HBr on amorphous SiO2 with fluorine at 4.1 per nm², coverage 0.69 × 10¹⁴ cm⁻², molecular state by HSE06-D3//r2SCAN+rVV10 (remark: not checked against measurements; one small patch, and a learned potential made the glass; the surface is metastable, as it has a lower form) → E_ads (negative for stable adsorption) -0.36 eV
near-interfacial H_i defect in an a-HfO2/a-Al2O3 stack, depth of 2.3 Å in amorphous HfO2 from interface 2, 1 O neighbor(s) in charge state +1, 2 Hf neighbor(s) in charge state -1, EF = E_VBM of a-HfO2, referenced to molecular H2 by DFT-HSE06 (remark: one site in one model; not checked against measurements) → E_form(q = +1) -3.49 eV
amorphous In-Ga-O with In:Ga = 3:1, O atom (bonded to 1 In and 2 Ga; 3.05 Å from the defect) at an O vacancy (charge 0; the missing O was bonded to 2 In and 1 Ga; nearest metals Ga at 1.6 Å, In at 2.2 Å, In at 2.6 Å, Ga at 3.0 Å and In at 3.6 Å) by LAK on r2SCAN geometries (remark: such values missed their lab check; a learned potential made the glass) → C_Q (e²qQ/h) of ¹⁷O 4.72 MHz
amorphous InGaZnO4 of low density (5.24 g/cm³), O atom (bonded to 1 In and 2 Zn at 1.90 to 2.05 Å), defect-free, quenched sample 7 by HSE06 on r2SCAN geometries (remark: such values missed their lab check; a learned potential made the glass) → C_Q (e²qQ/h) of ¹⁷O 5.56 MHz
clean molybdenum (110) surface, reaction Hf(NMe2)4 → Hf(NMe2)3* + NMe2* (Hf(NMe2)4 = tetrakis(dimethylamido)hafnium) at a full inhibitor layer of pyridine (bound by pyridine → C5H4N* + ½ H2; 4.6 per nm²), less one molecule per cell,, lateral cell area: 1.54 nm² by optB88-vdW//r2SCAN+rVV10 (remark: not checked against measurements) → apparent activation energy relative to the separated reactants 1.23 eV, activation energy from the adsorbed state 2.03 eV, shift of the transition-state energy by the inhibitor, inhibited less uninhibited surface, each at its best site 3.99 eV, adsorbed-product state energy with respect to the isolated reactants -0.26 eV
BN (space group F-43m), Ti on B's site, charge +1, no free-carrier scattering, 1e20 defects/cm³ by PBEsol (partly with r2SCAN force constants) + T-matrix and Boltzmann transport (remark: the same calculation in r2SCAN missed its lab check on dopants that give free carriers; the defect's scattering is probably a little low; from a small supercell, whose images affect the defect strongly) → mean phonon relaxation rate due to defect scattering at 3 THz 1.2 ns⁻¹, mean phonon relaxation rate due to defect scattering at 4 THz 6.4 ns⁻¹, mean phonon relaxation rate due to defect scattering at 6 THz 450 ns⁻¹, mean phonon relaxation rate due to defect scattering at 8 THz 180 ns⁻¹, mean phonon relaxation rate due to defect scattering at 12 THz 110 ns⁻¹, mean phonon relaxation rate due to defect scattering at 16 THz 120 ns⁻¹
amorphous In-Ga-Zn oxide (In:Ga:Zn = 2:1:2), O atom (bonded to 1 Ga and 2 Zn; 2.80 Å from the defect) at an O vacancy (charge +2; the missing O was bonded to 2 In, 1 Ga and 1 Zn; nearest metals Ga at 2.1 Å, Zn at 2.4 Å, In at 2.4 Å, In at 2.6 Å and Ga at 3.2 Å) by HSE06 on r2SCAN geometries (remark: such values missed their lab check; a learned potential made the glass) → C_Q (e²qQ/h) of ¹⁷O 5.34 MHz
lithium–antimony neutral-atom pair in isolation, pair energy minus the sum of the isolated-atom energies, lowest state found by scalar-relativistic ωB97M-V (remark: not checked against measurements) → pair potential V(r) at r = 1.4 Å 7.805 eV, pair potential V(r) at r = 1.5 Å 5.555 eV, pair potential V(r) at r = 1.6 Å 3.888 eV, pair potential V(r) at r = 1.8 Å 1.267 eV, pair potential V(r) at r = 2 Å -0.294 eV, pair potential V(r) at r = 2.2 Å -1.206 eV
single Ir adatom at an Cu-substituted B-type step of Ir(111), with every second edge atom replaced by Cu by r2SCAN+rVV10 (remark: this method missed its lab check on barriers; the adatom is metastable, as it's lower once it enters or rearranges the surface; the added element's arrangement is assumed) → hop barrier on the terrace at the top of the step 0.438 eV, diffusion barrier for hopping along the lower step edge 0.699 eV, step-down diffusion barrier via the hopping mechanism, relative to the upper-edge site 1.310 eV, ESB for a descending hop (descent transition state relative to terrace transition state) 0.611 eV, interlayer diffusion barrier by the exchange (push-out) mechanism, from the upper step edge 0.526 eV, ES barrier for descent by exchange, E_saddle(step) − E_saddle(terrace) -0.174 eV
gaseous W(NtBu)2(NMe2)2⁺, doublet, cation of: bis(tert-butylimido)bis(dimethylamido)tungsten (BTBMW) by ωB97X-D3(BJ) → lowest Hirshfeld spin population on one tert-butylimido ligand 0.01, highest Hirshfeld spin population on one tert-butylimido ligand 0.33, min. Hirshfeld spin pop., single NMe2 ligand 0.05, max. Hirshfeld spin on one NMe2 ligand 0.74
nickel (100) surface, bare before adsorption, with 4.2 × 10¹⁴ H atoms/cm² adsorbed, reaction 1/2 H2(g) → H(surface), lateral cell area of 0.96 nm² by rev-vdW-DF2//r2SCAN+rVV10 (remark: r2SCAN+rVV10 missed its lab check; a rebuilt layer, which a real surface needn't reach; its electronic state is in doubt) → mean differential reaction energy over the range from zero to this coverage -0.48 eV, coverage-averaged reaction energy, 1.0 nm⁻² → this coverage -0.48 eV
amorphous Si3N4 with 4.3 NH2 and 4.3 NH per nm², (cyclopentadienyl)trimethoxohafnium adsorbed on a full inhibitor layer of acetic acid (bound by AcOH + NH2* → C2H3O2* + NH3; 4.3 per nm²), less one molecule per cell,, 1.16 nm² cell by r2SCAN+rVV10 (remark: not checked against measurements; one patch of a glass that a learned potential made; the slab has a lower form) → non-dissociative adsorption energy (negative if bound) -1.01 eV
lithium–ruthenium neutral-atom pair in isolation, minimum-energy electronic state among those found by scalar-relativistic r2SCAN → HOMO eigenvalue at an interatomic distance of 0.8 Å -5.27 eV, HOMO eigenvalue at an interatomic distance of 0.9 Å -5.03 eV, HOMO eigenvalue at an interatomic distance of 1 Å -4.76 eV, HOMO eigenvalue at an interatomic distance of 1.1 Å -4.50 eV, HOMO eigenvalue at an interatomic distance of 1.2 Å -4.24 eV, HOMO eigenvalue at an interatomic distance of 1.3 Å -4.02 eV
gas-phase SiH3⁺ formation via e⁻ + Al(SiH3)Cl2 → AlCl2 + SiH3⁺ + 2e⁻ by r2SCAN-D4//ωB97X-D3(BJ) (remark: not checked against measurements) → thermodynamic threshold energy at 0 K 11.12 eV
the gas-phase reaction Te(NHtBu)2 → Te(NH2)(NHtBu) + Me2C=CH2 by r2SCAN-D4//PBE0-D3(BJ) (remark: not checked against measurements) → ΔH‡ (298 K), one step 235.3 kJ mol⁻¹
Ge-H bond cleavage in GeH(SiH3)F-H (SiGe cluster model) by aqueous OH⁻, with 3 extra explicit water molecules and 1 M etchant, via an associative route by r2SCAN-D4/SMD//B3LYP-D4 (remark: this method missed its lab check; ωB97M-V's barriers for Ge and SiGe are far above those from measured etch rates) → Δ‡G at 25 °C (greatest increase from the reactants or any preceding local minimum) 87.0 kJ mol⁻¹, log10(k_Eyring/s⁻¹) per bond at 25 °C with 1 mol/L etchant -2.4
monoclinic HfO2(-111) hydroxylated to 2.3 bridged and 2.3 terminal OH groups/nm², C atom (bonded to H and 2 N) of intact adsorbed imidazole, at a coverage of 0.76/nm² by r2SCAN ΔSCF on r2SCAN+rVV10 geometries (remark: not checked against measurements) → core-level C 1s binding-energy shift (relative to C bonded to H and 2 N in gaseous imidazole) 0.34 eV, initial-state part of the C 1s shift (relative to C bonded to H and 2 N in gaseous imidazole) 1.68 eV, final-state (screening) part of the C 1s shift (relative to C bonded to H and 2 N in gaseous imidazole) -1.34 eV
amorphous In-Ga-Zn oxide (In:Ga:Zn = 3:2:1), In atom (with a share of the trapped electrons; neighbours O at 2.03, 2.22, 2.24 and 2.27 Å; nearest metal Ga at 2.69 Å; 1.77 Å from the defect) at an O vacancy (charge 0; the missing O was bonded to 3 In and 1 Ga; nearest metals Ga at 1.4 Å, In at 1.8 Å, In at 2.3 Å, In at 2.9 Å and Ga at 3.7 Å) by r2SCAN ΔSCF (remark: not checked against measurements; a learned potential made the glass; the structure isn't a minimum in HSE06) → EB(In 3d) − ⟨EB(In 3d, defect-free film)⟩ -0.16 eV
Ti3AlC(001)/amorphous HfO2/Ti3AlC(001), O atom (bonded to 3 Hf at 2.06 to 2.07 Å; 2.4 Å from the defect's centre; 3.9 Å into the amorphous HfO2 from the electrode's outer plane) at an O vacancy (1.8 Å into the amorphous HfO2 from the electrode's outer plane) in a stack by r2SCAN ΔSCF (remark: atoms' shifts narrowly missed their lab check; one small model of the interface; the stack's own moments are left out; the oxide's binding energies are probably too high) → EB(O 1s) relative to EF, calibrated to one measured peak 530.88 eV
SiHCl3(ads) → SiHCl2(ads) + Cl(ads) on Si-terminated CoSi2(111) by r2SCAN+rVV10//rev-vdW-DF2 (remark: not checked against measurements) → reaction energy with each species adsorbed separately -0.96 eV
amorphous In-Ga-Zn-O (In:Ga:Zn = 1:4:1), O atom (bonded to 2 In and 1 Ga; 2.94 Å from the defect) at interstitial H (charge -1; as H on metal; nearest metals In at 1.9 Å, In at 2.0 Å, Zn at 2.8 Å, In at 2.9 Å and Ga at 3.2 Å) by HSE06 on r2SCAN geometries (remark: such values missed their lab check; a learned potential made the glass; usually not the lowest form at this charge) → C_Q (e²qQ/h) of ¹⁷O 5.20 MHz
phosphorus–vanadium neutral-atom pair in isolation, pair energy minus the sum of the isolated-atom energies, lowest state found by scalar-relativistic ωB97M-V (remark: not checked against measurements) → pair potential V(r) at r = 1.6 Å 1.684 eV, pair potential V(r) at r = 1.8 Å -1.412 eV, pair potential V(r) at r = 2 Å -2.364 eV
overall reaction RhCl(PF3)2 (g) + 2Al(CH3)3 (g) → RhAl (s) + Al(CH3)2Cl (g) + 2PF3 (g) + 4CH3 (g) by rev-vdW-DF2 (remark: this method missed its lab check, putting depositions too far uphill) → reaction energy (electronic) 3.71 eV, reaction free energy ΔG(T = 200 °C, pi = 1 bar for each gas) 0.69 eV, reaction free energy ΔG(T = 300 °C, pi = 1 bar for each gas) 0.15 eV, reaction free energy ΔG(T = 400 °C, pi = 1 bar for each gas) -0.37 eV
aqueous [Ru(OH)2(H2O)4]⁺ ion, octahedral, one unpaired electron by B3LYP-D4/C-PCM with no outer waters → O-H bond distance (most positive H) 0.973 Å, ZPE correction 337.6 kJ mol⁻¹, coordination number of the Ru center 6
a free-standing (11-20) film of 10 cation layers cut from wurtzite (P63mc) AlN, at +2% biaxial strain, bare by r2SCAN on r2SCAN+rVV10 geometries (remark: not checked against measurements) → γ_surf (mean of both faces, relative to the equally strained crystal) 2.40 J m⁻², energy relative to the bulk wurtzite (P63mc) phase without strain 435.0 meV per cation, energy of the equally strained crystal that it was cut from relative to the bulk wurtzite (P63mc) phase without strain 19.7 meV per cation, size of the vacuum-level shift from one face to the other 0.00 eV
aqueous half-reaction [MoO2F3(H2O)]⁻ + e⁻ ⇌ [MoOF3(OH)2]²⁻ by LC-ωPBE-D3(BJ)/SMD//B3LYP-D4 with no outer waters and a literature proton hydration energy (remark: the same calculation in ωB97M-V/SMD missed its lab check; the method's mean absolute error on like measurements is 0.44 V) → E⁰ vs. standard hydrogen electrode -0.33 V
amorphous Ga2O3 (a-Ga2O3), O atom (bonded to 3 Ga; 2.47 Å from the defect) at an O vacancy holding one H (charge +1; as H on metal; the missing O was bonded to 3 Ga; nearest metals Ga at 1.7 Å, Ga at 1.8 Å, Ga at 2.4 Å, Ga at 3.0 Å and Ga at 3.1 Å) by HSE06 on r2SCAN geometries (remark: such values missed their lab check; a learned potential made the glass; includes a lasting rearrangement of the glass) → C_Q (e²qQ/h) of ¹⁷O 5.74 MHz
boron–scandium neutral-atom pair in isolation, energies in the center-of-mass system, classical scattering by the repulsive branch of the lowest state identified by scalar-relativistic ωB97M-V (remark: not checked against measurements) → σMT(E = 100 eV) 1.88 Å², σMT(E = 300 eV) 1.02 Å², σMT(E = 1000 eV) 0.415 Å², σMT(E = 3000 eV) 0.159 Å²
the gas-phase dissociation HfBr(NMe2)2 → HfBr(NMe2) + NMe2 by ωB97M-V//ωB97X-D3(BJ) (remark: not checked against measurements; the spin-orbit correction may lower a closed shell slightly too much) → 0 K bond dissociation energy 3.82 eV
otherwise H-covered 4H-SiC(000-1) with bilayer steps, reaction Br* + H* → HBr(g) (recombinative desorption) at an atom of a step's edge and the lower terrace's nearest (Si-Br and C-H), 2.62 nm² cell by RPBE//r2SCAN+rVV10 (remark: r2SCAN+rVV10 missed its lab check on barriers; a spin crossing wasn't calculated) → activation energy Ea 3.74 eV
the gas-phase dissociative electron attachment e⁻ + SnMe(SiH3) → Sn(SiH3) + CH3⁻ by ωB97M-V//ωB97X-D3(BJ) (remark: not checked against measurements) → thermodynamic threshold energy at 0 K 2.23 eV
a-Ta2O5 with a surface OH coverage of 4.7 per nm², reaction O-H* + Hf(NMe2)4 → O-Hf(NMe2)3* + HNMe2 (Hf(NMe2)4 = tetrakis(dimethylamido)hafnium) at a full inhibitor layer of trimethoxy(propyl)silane (bound by Si(nPr)(OMe)3 + H* → SiC5H13O2* + CH4O; 1.6 per nm²), in-plane cell area 1.27 nm², pressure of the gas 10 Pa by transition-state theory on rev-vdW-DF2//r2SCAN+rVV10 (remark: not checked against measurements; one patch of a glass that a learned potential made; other bonds change too; the slab has a lower form; with estimated vibrations) → log10 of the first-order rate constant for reaction of the adsorbed species, in s⁻¹, at 250 °C 10.3, decadic logarithm of the reverse reaction rate constant, k in s⁻¹, at 250 °C 7.7, base-10 logarithm of the reactive sticking coefficient, 250 °C -2.2